Calculations on perovskite-type SrTiO3 in which zirconium replaces 1 of the titanium atoms in 4 formula units (film orientation: (111), biaxial strain: +2%, SG: P1) with GGA-PBEsol (remark: not checked against measurements; for one orientation of the dopants) yield a frequency of the lowest optical mode at Γ in the 20-atom cell without LO-TO splitting of 36 cm⁻¹ and a max. optical phonon freq. at Γ (20-atom cell, no NAC) of 793 cm⁻¹. Calculations on a Zn atom (neighbours O at 1.91, 1.96, 1.99 and 2.02 Å; nearest metal Zn at 3.07 Å; 2.67 Å from the defect) at interstitial H (charge +1; as a hydroxyl; nearest metals Zn at 2.5 Å, Zn at 2.7 Å, Zn at 2.8 Å, In at 2.9 Å and Ga at 3.6 Å) in amorphous oxide with a metal composition of In:Ga:Zn = 4:2:3 with HSE06 ΔSCF on r2SCAN geometries (remark: not checked against measurements; a learned potential made the glass; without the cell's charged background, about 0.2 eV higher per unit of positive charge) yield a Zn 2p XPS binding energy shift vs. the mean over Zn atoms in the defect-free film of 0.43 eV. Calculations on an intermediate of the gas-phase ligand exchange InF3 + BH3 → InHF2 + BH2F (singlet, with both the old and the new bonds) with ωB97M-V//ωB97X-D3(BJ) (remark: not checked against measurements) yield a relative enthalpy ΔH at 298 K (isolated reactants taken as zero) of -123.6 kJ/mol. With HSE06 on r2SCAN geometries, we obtain for a Ga atom (neighbours O at 1.82, 1.84, 1.89 and 1.90 Å; nearest metal Ga at 2.80 Å; 6.34 Å from the defect) at an O vacancy holding one H (charge 0; as H on metal; the missing O was bonded to 2 Ga and 2 Zn; nearest metals Zn at 1.8 Å, Ga at 1.9 Å, Zn at 2.2 Å, Ga at 2.3 Å and Ga at 3.2 Å) in amorphous ternary oxide containing gallium and zinc in a mole ratio of 5 to 1 (remark: not checked against measurements; a learned potential made the glass; this method's Ga and In couplings were 30 to 70% too small in two measured radicals; the isotropic part lacks core polarization; this form is never the stable one in HSE06) an a_iso for ⁶⁹Ga of 29.5 MHz, a gallium-69 principal hyperfine value of least magnitude of 27.3 MHz, an intermediate-magnitude ⁶⁹Ga A-tensor principal component of 27.4 MHz and a largest-magnitude principal component of the gallium-69 hyperfine interaction of 33.7 MHz. Calculations on the vacancy-Nb pair (Vac_Sn–Nb_Sn) in rutile tin(IV) oxide (charge -3, atom: O with 2 Sn at 1.92 to 1.95 Å, 2.2 Å from the defect) with r2SCAN ΔSCF (remark: such values missed their lab check) yield an O 1s core-level binding energy shift from the defect-free crystal of -2.59 eV, an O 1s initial-state CLS vs. defect-free bulk of -2.65 eV and a ΔE_B(O 1s) due to final-state effects (vs. the pristine host) of 0.06 eV. With detailed balance with unit sticking on rev-vdW-DF2, we obtain for MoOBr2 on the Si-terminated (110) surface of Mo3Si (remark: this method missed its lab check on binding energies) a lg(k_des/s⁻¹) at T = 200 °C of -24.9, a lg(k_des/s⁻¹) at T = 300 °C of -17.3 and a lg(k_des/s⁻¹) at T = 400 °C of -12.0. Calculations on gaseous HfH3 (name: hafnium trihydride) with B2GP-PLYP-D3(BJ)//ωB97X-D3(BJ) (remark: not checked against measurements) yield a vertical ionization energy of 7.74 eV, an adiabatic ionization potential of 7.31 eV and a vertical electron affinity of 0.33 eV. Calculations on C incorporated on the O sublattice (C_O) in monoclinic hafnium(IV) oxide (charge +1, spin 1/2, on the O site with 3 Hf at a mean 2.08 Å, about C1 symmetry, nucleus: Hf with 7 O at 2.05 to 2.24 Å, 3.03 Å from the atom with the most spin) with DD-PBE0 on HSE06 geometries yield a net spin within the atom's Voronoi cell of 0.009 electrons. Calculations on the Xe–Hf pair (neutral atoms, isolated) (lowest-energy state found, zero impact parameter, as a function of c.m. collision energy) with scalar-relativistic LDA (remark: not checked against measurements) yield a minimum interatomic separation R_min in a collision at 300 eV of 1.002 angstrom, a minimum interatomic separation R_min in a collision at 1000 eV of 0.745 angstrom and a minimum interatomic separation R_min in a collision at 3000 eV of 0.550 angstrom. Calculations on one gold atom on an unsupported 1H-phase MoSe2 monolayer with one selenium vacancy on the upper side with r2SCAN+rVV10 (remark: this method missed its lab check) yield a −ΔE_ads at the most stable site, relative to the free atom of 3.46 eV, an E_TS (through-sheet penetration, free atom = 0) of 1.78 eV, a lowest-energy-site energy with respect to bulk gold of 0.36 eV, a transition-state energy for passing through the sheet, relative to bulk Au of 5.60 eV, a ΔE_min (ref. adatom on pristine sheet) of -2.42 eV and an energy difference between the penetration transition state and an adatom on the pristine sheet, positive if the transition state is higher of 2.82 eV. Calculations on tetrakis(dimethylamido)hafnium adsorbed on a full inhibitor layer of (dimethylamino)trimethylsilane (bound by SiMe3(NMe2) + H* → SiC3H9* + C2H7N; 3.9 per nm²), less one molecule per cell, on amorphous Ta2O5 with 4.7 OH/nm² (lateral cell area 1.27 nm², under 10 Pa of gas) with transition-state theory on rev-vdW-DF2//r2SCAN+rVV10 (remark: not checked against measurements; one patch of a glass that a learned potential made; the slab has a lower form; with estimated vibrations) yield a log10 of the equilibrium fractional coverage by the intact molecule at 250 °C, ignoring reactions of -10.7. With ωB97M-V//r2SCAN+rVV10, we obtain for fluorinated m-ZrO2(-111) (18.0 F/nm²) with adsorbed GeH4 (molecularly adsorbed at 0.75 per nm²) (remark: not checked against measurements; the surface is metastable, as it has a lower form) an adsorption energy, defined as E(adsorbate/surface) − E(surface) − E(free adsorbate) of -0.34 eV. Calculations on one CH4 molecule in hydrogen-containing amorphous carbon (36 at.% H, cell formula C96H54) (at rest in the deepest energy well of a single cell, centered 2.63 Å from the closest atom of the undisturbed matrix, with a closest H–H contact of 2.10 Å) with r2SCAN+rVV10 (remark: the glass is a bond-switching model) yield a 7th highest harmonic frequency of the guest (host atoms fixed) of 1310 cm⁻¹, a 8th highest harmonic frequency of the guest (host atoms fixed) of 1310 cm⁻¹, a 9th highest harmonic frequency of the guest (host atoms fixed) of 1300 cm⁻¹, a 10th highest harmonic frequency of the guest (host atoms fixed) of 210 cm⁻¹, a 11th highest harmonic frequency of the guest (host atoms fixed) of 190 cm⁻¹ and a 12th highest harmonic frequency of the guest (host atoms fixed) of 180 cm⁻¹. With r²SCAN, we obtain for polar orthorhombic Hf0.5Zr0.5O2 (space group Pca2_1) with 12.5% of the cations replaced by V and 6.25% of the anions replaced by N (stress-free, single Hf14Zr14V4O60N4 special quasirandom structure, collective polarization reversal through the nonpolar tetragonal intermediate) (remark: not checked against measurements; the tetragonal structure is distorted) a polarisation switching barrier of 67.8 meV per formula unit, an end-point energy difference of the switching path (final minus initial) at fixed dopant arrangement of 34.5 meV per formula unit and a spontaneous polarization P_s (half the switched charge along c) of 34.3 μC/cm2. With r2SCAN+rVV10//rev-vdW-DF2, we obtain for the reaction AlH2(Cp)* → AlH(Cp)* + H* on Al-terminated RuAl(100) (remark: this method puts whole depositions too far uphill) a ΔE of reaction with adsorbates at infinite separation of 0.93 eV. Calculations on the gas-phase dissociative electron attachment e⁻ + MoOClI → MoClI + O⁻ with CCSD(T)//ωB97X-D3(BJ) (remark: not checked against measurements; some of this molecule's thresholds have a large triples correction) yield a thermochemical threshold at 0 K of 5.37 eV.